First-principles data

- alpha-Co2Si, (100) facet, 7.3 Å film: PET-OMat-S (machine-learned potential) surface energy 2.33 J/m²